Calculated properties

- RuCp2 adsorbed on bare Ge(100), with buckled dimers (p(2×2)), not dissociated, surface concentration 0.78E14 cm-2: r²SCAN+rVV10 (remark: this method missed its lab check; partly dissociated, with a bond stretched by over 18%) adsorption energy, negative when adsorption is favourable -1.31 eV
- CH2 adsorbed on Si(100)-(2×1), with one H on each dimer atom, coverage 0.85 per nm², intact: RPBE-D3//r²SCAN+rVV10 (remark: not checked against measurements; at best metastable, as a reacted form is lower in r2SCAN+rVV10; a bond of the surface opens) adsorption energy, negative when adsorption is favourable -1.74 eV
- Al(EtCp)Cl2 adsorbed on Al/Ni-terminated NiAl(110): optB88-vdW//rev-vdW-DF2 (remark: the same calculation in rev-vdW-DF2 missed its lab check) surface binding energy of the adsorbate, E<sub>b</sub> (negative if bound) -1.85 eV, formation energy taking Al(s), CH<sub>4</sub>(g), HCl(g) and H<sub>2</sub>(g) as the reference states 2.63 eV
- CH2CHCHCCH2 adsorbed on Mo(111): rev-vdW-DF2 (remark: this method missed its lab check) surface binding energy of the adsorbate, E<sub>b</sub> (negative if bound) -3.63 eV, ΔE<sub>form</sub> (ref. CH<sub>4</sub>(g) and H<sub>2</sub>(g)) 3.55 eV
- SiF<sub>4</sub>/α-Al<sub>2</sub>O<sub>3</sub>(0001) (clean surface), not dissociated, surface concentration 0.73E14 cm-2: HSE06-D3//r²SCAN+rVV10 (remark: not checked against measurements; partly dissociated, with a bond stretched by over 18%; a bond of the surface opens) adsorption energy, negative when adsorption is favourable -2.20 eV
- SiHMe3 adsorbed on hydroxylated hexagonal La2O3(0001), with 10.0 OH per nm², not dissociated, surface concentration 0.83E14 cm-2: r²SCAN+rVV10 (remark: not checked against measurements; one of several forms of this termination; the surface is metastable, as it has a lower form) adsorption energy, negative when adsorption is favourable -0.54 eV
- OH adsorbed on dried amorphous SiO2, with strained, exposed Si and 1.4 free OH per nm², not dissociated, surface concentration 0.69E14 cm-2: r²SCAN+rVV10 (remark: this method missed its lab check; one small patch, and a learned potential made the glass; the surface is metastable, as it has a lower form) adsorption energy, negative when adsorption is favourable -1.95 eV
- cyclic CH<sub>2</sub>CH<sub>2</sub>CH<sub>2</sub>CHCH adsorbed on Si-terminated NbSi<sub>2</sub>(10-12): r²SCAN+rVV10//rev-vdW-DF2 (remark: the same calculation in rev-vdW-DF2 missed its lab check) surface binding energy of the adsorbate, E<sub>b</sub> (negative if bound) -1.27 eV, ΔE<sub>form</sub> (ref. CH<sub>4</sub>(g) and H<sub>2</sub>(g)) 4.16 eV
- SiH4 adsorbed on Rh(111) precovered with 1.3 acac per nm², 1.57 nm² cell, acac: acetylacetonate: RPBE//rev-vdW-DF2 (remark: the same calculation in rev-vdW-DF2 missed its lab check on clean surfaces; it may split as it lands) surface binding energy of the adsorbate, E<sub>b</sub> (negative if bound) 0.15 eV
- C<sub>2</sub>H<sub>2</sub> adsorbate on Ni(111): optB88-vdW//rev-vdW-DF2 (remark: the same calculation in rev-vdW-DF2 missed its lab check) surface binding energy of the adsorbate, E<sub>b</sub> (negative if bound) -2.65 eV, ΔE<sub>form</sub> (ref. CH<sub>4</sub>(g) and H<sub>2</sub>(g)) 1.78 eV
- CO/NiSi(111) with mixed Ni/Si termination: rev-vdW-DF2 (remark: this method missed its lab check) surface binding energy of the adsorbate, E<sub>b</sub> (negative if bound) -1.01 eV, formation energy (gas-phase references: CH<sub>4</sub>, H<sub>2</sub>O, H<sub>2</sub>) 1.74 eV
- AsH3 adsorbed on bare cubic TaN(100), distorted, coverage 0.65 per nm², intact: RPBE (remark: the same calculation in r2SCAN+rVV10 missed its lab check; the thin slab distorts; the surface is metastable, as it has a lower form; at best metastable, as a reacted form is lower in r2SCAN+rVV10) adsorption energy, negative when adsorption is favourable -0.16 eV
- Ru(EtCp)2 adsorbed on fluorinated monoclinic ZrO2(-111), with 18.0 F per nm², not dissociated, surface concentration 0.75E14 cm-2: r²SCAN+rVV10 (remark: not checked against measurements; the surface is metastable, as it has a lower form) adsorption energy, negative when adsorption is favourable -0.78 eV
- NiCp2 adsorbed on Ni-terminated δ-Ni2Si(100) (axes b < a < c) precovered with 6.4 CH3 per nm², lateral cell area: 1.57 nm²: optB88-vdW//rev-vdW-DF2 (remark: the same calculation in rev-vdW-DF2 missed its lab check on clean surfaces) surface binding energy of the adsorbate, E<sub>b</sub> (negative if bound) -1.05 eV, shift in adsorption energy vs. the clean surface (positive if weaker) 0.63 eV
- Pt(MeCp)Me3 adsorbed on amorphous HfO2 with 6.7 OH per nm², not dissociated, surface concentration 0.84E14 cm-2: HSE06-D3//r²SCAN+rVV10 (remark: not checked against measurements; one small patch, and a learned potential made the glass) adsorption energy, negative when adsorption is favourable -1.33 eV
- XeF<sub>2</sub> on a free-standing MoS<sub>2</sub> monolayer, not dissociated, surface concentration 0.72E14 cm-2: r²SCAN+rVV10 (remark: not checked against measurements) adsorption energy, negative when adsorption is favourable -0.27 eV
- EtOH adsorbed on hydroxylated anatase TiO2(001), with 4.7 terminal OH per nm², coverage 0.78 per nm², intact: r²SCAN+rVV10 (remark: not checked against measurements; the real surface's reconstruction is left out) adsorption energy, negative when adsorption is favourable -0.87 eV
- AlF<sub>3</sub> adsorbate on Ir(111): optB88-vdW//rev-vdW-DF2 (remark: the same calculation in rev-vdW-DF2 missed its lab check) surface binding energy of the adsorbate, E<sub>b</sub> (negative if bound) -1.27 eV, energy of formation from Al(s), HF(g) and H<sub>2</sub>(g) -5.34 eV
- SiH(NMe2)3 adsorbed on Si0.5Ge0.5(100)-(2×1), with one H on each dimer atom, not dissociated, surface concentration 0.82E14 cm-2: RPBE-D3//r²SCAN+rVV10 (remark: not checked against measurements; one random arrangement of the alloy) adsorption energy, negative when adsorption is favourable -0.53 eV
- AlMe2Cl on clean TaC(100), not dissociated, surface concentration 0.78E14 cm-2: r²SCAN+rVV10 (remark: this method missed its lab check; counts from the monomer, though the vapour can be largely dimers) adsorption energy, negative when adsorption is favourable -2.43 eV
- CpH adsorbed on Mo/Si-terminated tetragonal MoSi2(110): rev-vdW-DF2 (remark: this method missed its lab check) surface binding energy of the adsorbate, E<sub>b</sub> (negative if bound) -1.79 eV, ΔE<sub>form</sub> (ref. CH<sub>4</sub>(g) and H<sub>2</sub>(g)) 4.21 eV
- PH<sub>3</sub> adsorbed on H-terminated 4H-SiC(0001), with one H on each top Si atom, not dissociated, surface concentration 1.02E14 cm-2: rev-vdW-DF2//r²SCAN+rVV10 (remark: not checked against measurements) adsorption energy, negative when adsorption is favourable -0.13 eV
- PH3 adsorbed on Si-terminated PtSi(011) (axes b < a < c): rev-vdW-DF2 (remark: this method missed its lab check) surface binding energy of the adsorbate, E<sub>b</sub> (negative if bound) -0.77 eV
- Zn(C2H5)F adsorbed on Ru(0001): RPBE//rev-vdW-DF2 (remark: the same calculation in rev-vdW-DF2 missed its lab check) surface binding energy of the adsorbate, E<sub>b</sub> (negative if bound) -0.49 eV, formation energy taking Zn(s), CH<sub>4</sub>(g), HF(g) and H<sub>2</sub>(g) as the reference states 1.17 eV